Simulation summary

cubic BP(110)/α-Cr2O3(10-11); r²SCAN+rVV10 with HSE06 band edges; valence offset (film less substrate) 2.44 eV; conduction offset (film less substrate) -0.16 eV
chalcopyrite MgGeAs2(100)/chalcopyrite MgGeP2(001), fit 4; r²SCAN+rVV10 with dielectric-dependent hybrid r²SCAN band edges (remark: not checked against measurements); valence offset (film less substrate) 0.31 eV; conduction offset (film less substrate) -0.27 eV
Fd-3m Si(111) on P-3m1 CaI2(0001); r²SCAN+rVV10 with HSE06 band edges; valence offset (film less substrate) 1.78 eV; conduction offset (film less substrate) -1.38 eV
Fm-3m Li2Te(111) on P21/m In6S7(001); r²SCAN+rVV10 with HSE06 band edges; valence offset (film less substrate) 0.42 eV; conduction offset (film less substrate) 2.64 eV
hexagonal ZnS(10-10) [4H polytype]/cubic NaBr(110); r²SCAN+rVV10 with HSE06 band edges; valence offset (film less substrate) 1.19 eV; conduction offset (film less substrate) -0.70 eV
γ-AgI(100)/chalcopyrite AgInTe2(001), fit 2; r²SCAN+rVV10 (remark: not checked against measurements); valence offset (film less substrate) -0.24 eV; conduction offset (film less substrate) 0.93 eV
tetragonal AlGaAs2(001) [zincblende (100)]/tetragonal ZnSnP2(100), fit 2; hybrid DFT (HSE06) (remark: not checked against measurements); valence offset (film less substrate) 0.11 eV; conduction offset (film less substrate) 0.15 eV
I-42d ZnGeAs2(110) on I-42d AgInS2(110); hybrid DFT (HSE06) (remark: not checked against measurements); valence offset (film less substrate) 0.97 eV; conduction offset (film less substrate) 0.56 eV
Fd-3m ZnAl2O4(110) on F-43m AgI(110); r²SCAN+rVV10 with HSE06 band edges; valence offset (film less substrate) -1.83 eV; conduction offset (film less substrate) 1.93 eV
I-42d AgInTe2(110) on P-4m2 InGaSb2(112) [zincblende (110)], fit 2; r²SCAN+rVV10 (remark: not checked against measurements); valence offset (film less substrate) -0.41 eV; conduction offset (film less substrate) 0.12 eV
cubic GaSb(100)/tetragonal CdZnTe2(001) [zincblende (100)], fit 4; r²SCAN+rVV10 with HSE06 band edges (remark: not checked against measurements); valence offset (film less substrate) 0.48 eV; conduction offset (film less substrate) -0.43 eV
F-43m InP(111)A on F-43m GaAs(111)B, fit 3; hybrid DFT (HSE06) (remark: not checked against measurements); valence offset (film less substrate) -0.25 eV; conduction offset (film less substrate) -0.20 eV [lab value: the interface of InP with GaAs: conduction band offset 0.43 eV (in size)]
tetragonal AgAlSe2(103)/tetragonal AgInSe2(103); r²SCAN+rVV10 with HSE06 band edges (remark: not checked against measurements); valence offset (film less substrate) -0.40 eV; conduction offset (film less substrate) 1.03 eV
hexagonal WS2(0001)/orthorhombic PdF4(100); r²SCAN+rVV10 with HSE06 band edges; valence offset (film less substrate) 1.92 eV; conduction offset (film less substrate) 0.47 eV
tetragonal SrHBr(001)/MoSi2-type OsAl2(001); r²SCAN+rVV10 with HSE06 band edges; valence offset (film less substrate) -2.97 eV; conduction offset (film less substrate) 0.77 eV
P63/mmc MoS2(0001) on F-43m CdSe(111)A; r²SCAN+rVV10 with HSE06 band edges; valence offset (film less substrate) -0.46 eV; conduction offset (film less substrate) -0.40 eV
cubic ZnSe(110)/tetragonal CuGaSe2(110); r²SCAN+rVV10 with HSE06 band edges; valence offset (film less substrate) -0.71 eV [lab value: the interface of ZnSe with CuGaSe2: valence band offset 0.6 eV (in size, core-level XPS)]
C2/m Ga4GeO8(001) on F-43m ScNiSb(110); r²SCAN+rVV10 with HSE06 band edges; valence offset (film less substrate) -3.67 eV; conduction offset (film less substrate) 0.21 eV
Pnma BaBr2(100) on R-3c AlF3(01-12); r²SCAN+rVV10 with HSE06 band edges; valence offset (film less substrate) 3.98 eV; conduction offset (film less substrate) -1.57 eV
cubic ZnSe(110)/orthorhombic RbO(011); r²SCAN+rVV10 with HSE06 band edges; valence offset (film less substrate) -1.84 eV; conduction offset (film less substrate) -3.00 eV
β-PbF2(110)/cubic PbSe(110); r²SCAN+rVV10 with HSE06 band edges; valence offset (film less substrate) -2.92 eV
orthorhombic InS(100)/tetragonal Si3Ge(112) [diamond structure (110)]; r²SCAN+rVV10 with HSE06 band edges; valence offset (film less substrate) -1.54 eV; conduction offset (film less substrate) -0.48 eV
cubic CdS(100)/trigonal Te(10-10); r²SCAN+rVV10 with HSE06 band edges; valence offset (film less substrate) -1.09 eV; conduction offset (film less substrate) 0.61 eV [lab value: Te on CdS: Schottky barrier for electrons 1.1 eV (evaporated film, blocking contact)]
Pm-3m SrZrO3(100) on I41/amd Mg2NF(001); r²SCAN+rVV10 with HSE06 band edges; valence offset (film less substrate) -0.79 eV; conduction offset (film less substrate) 0.39 eV
hexagonal MnTe(10-12)/monoclinic AsS2(100); r²SCAN+rVV10 with HSE06 band edges; valence offset (film less substrate) 1.26 eV; conduction offset (film less substrate) 0.27 eV
rocksaline MgMoN2(10-12)/tetragonal CdSnP2(100); r²SCAN+rVV10 with HSE06 band edges; valence offset (film less substrate) 0.51 eV; conduction offset (film less substrate) 0.59 eV
hexagonal NaO(10-10)/cubic GaSb(110); r²SCAN+rVV10 with HSE06 band edges; valence offset (film less substrate) -2.51 eV; conduction offset (film less substrate) 0.85 eV
cubic Lu2Ti2O7(100)/monoclinic ScNbO4(010); r²SCAN+rVV10 with HSE06 band edges; valence offset (film less substrate) -0.73 eV; conduction offset (film less substrate) -1.59 eV
orthorhombic Ca2Si(011)/zinc-blende ZnTe(110); r²SCAN+rVV10 with HSE06 band edges; valence offset (film less substrate) 0.63 eV; conduction offset (film less substrate) -0.72 eV
cubic InSb(100)/cubic CdTe(100), fit 2; r²SCAN+rVV10 with HSE06 band edges; valence offset (film less substrate) 0.45 eV [lab value: the interface of InSb with CdTe: valence band offset 0.87 eV (InSb's edge is the higher)]
Pca21 ZrO2(110) on F-43m AlSb(110); r²SCAN+rVV10 with HSE06 band edges; valence offset (film less substrate) -3.95 eV; conduction offset (film less substrate) 0.00 eV
trigonal Li2CeN2(0001)/rhombohedral B6As(0001); r²SCAN+rVV10 with HSE06 band edges; valence offset (film less substrate) 1.78 eV; conduction offset (film less substrate) 1.07 eV